Si5C3Ge2 (R3m) was studied in DFT (PBEsol), where its density of states within about 0.2 eV of the Fermi level equals 0.234 states/eV per atom.